First-principles data

At the HSE06 level, Si incorporated on the Ge sublattice next to Y incorporated on the Ge sublattice (SiGe–YGe) in α-quartz germania (remark: Si_Ge–Y_Ge can rearrange into a lower defect; shallow levels aren't counted) shows a lowest stable charge state of -1 e.

According to HSE06, Zr incorporated on the Si sublattice next to a missing O atom (ZrSi–VO) in alpha-quartz silica (P3_221, #154) (remark: shallow levels aren't counted) has a lowest stable charge state of -1 e.

According to HSE06, Mg incorporated on the Zn sublattice next to N incorporated on the O sublattice (MgZn–NO) in monoclinic IGZO (P2/m, #10) (alloy with ordered site occupancy) (remark: shallow levels aren't counted) has a lowest stable charge state of -1 e.

According to HSE06, Al on Zr's site next to La on Zr's site in monoclinic ZrO2 (P21/c) (remark: shallow levels aren't counted) has a lowest stable charge state of -2 e.

At the HSE06 level, H in an interstitial position next to H in an interstitial position (H_i–H_i) in cubic copper(I) oxide (Pn-3m, #224) (remark: the host may rearrange around H_i–H_i(-2); shallow levels aren't counted) shows a lowest stable charge state of -2 e.

At the HSE06 level, La incorporated on the Al sublattice next to Cu in an interstitial position (La_Al–Cu_i) in corundum (aluminum oxide) (remark: the host may rearrange around La_Al–Cu_i(-1); shallow levels aren't counted) shows a lowest stable charge state of -1 e.

According to HSE06, C incorporated on the O sublattice (CO) in A-lanthana (remark: shallow levels aren't counted) has a lowest stable charge state of -2 e.

According to HSE06, Al on Ti's site next to Mg on Ti's site in rutile TiO2 (P42/mnm) (remark: sensitive to the host's soft mode; shallow levels aren't counted) has a lowest stable charge state of -3 e.

According to HSE06, a missing Hf atom (VHf) in polar orthorhombic hafnia (Pca2_1, #29) (remark: v_Hf(-4) may not be converged; v_Hf can rearrange into a lower defect; shallow levels aren't counted) has a lowest stable charge state of -4 e.

According to HSE06, S on O's site next to Si on Ga's site in β-Ga2O3 (C2/m) (remark: shallow levels aren't counted) has a lowest stable charge state of 1 e.

At the HSE06 level, P incorporated on the Si sublattice next to H in an interstitial position (P_Si–H_i) in zincblende SiGe (F-43m, #216) (alloy with ordered site occupancy) (remark: shallow levels aren't counted) shows a lowest stable charge state of 0 e.

At the HSE06 level, N on O's site next to Na on Zn's site in wurtzite ZnO (P63mc) (remark: shallow levels aren't counted) shows a lowest stable charge state of -1 e.

At the HSE06 level, F on O's site next to W on Hf's site in HfZrO4 (Pc) (an ordered alloy) (remark: some electrons of F_O–W_Hf(-5) may be the host's own; F_O–W_Hf(-5) may not be converged; shallow levels aren't counted) shows a lowest stable charge state of -5 e.

At the HSE06 level, H in an interstitial position next to a N self-interstitial (H_i–N_i) in wurtzite aluminum nitride (remark: H_i–N_i(-4) may not be converged; shallow levels aren't counted) shows a lowest stable charge state of -4 e.

At the HSE06 level, Zn on Ga's site next to interstitial Ga in wurtzite GaN (P63mc) (remark: Zn_Ga–Ga_i(0) has rearranged away from the named sites; shallow levels aren't counted) shows a lowest stable charge state of 0 e.

According to HSE06, F on O's site next to N on O's site in MgO (Fm-3m) (remark: shallow levels aren't counted) has a lowest stable charge state of 0 e.